LaPdAg2In4 (R-3m) | DFT (r2SCAN) | formation energy -0.38 eV/atom
Ir2Co (C2/m) | hybrid DFT (HSE06) (remark: doubtful: it includes the strain energy of another functional's geometry) | formation energy -0.03 eV/atom
Ta3VFe4P4 (Pm) | optB86b-vdW (remark: doubtful: it includes the strain energy of another functional's geometry) | formation energy -0.87 eV/atom
NiPd3Au3In2 (Cm) | hybrid DFT (HSE06) | formation energy -0.37 eV/atom
Sn2S3Te (C2/m) | PET-OMat-S (machine-learned potential) (remark: doubtful: it includes the strain energy of another functional's geometry) | formation energy -0.28 eV/atom
HfZr3V4C6N2 (Pm) | DFT-PBEsol | formation energy -0.92 eV/atom
Y2PTe (P63/mmc) | DFT (r2SCAN) | formation energy -1.84 eV/atom
Cu2Ge3O8 (C2/m) | hybrid DFT (HSE06) (remark: not the ground state) | formation energy -1.35 eV/atom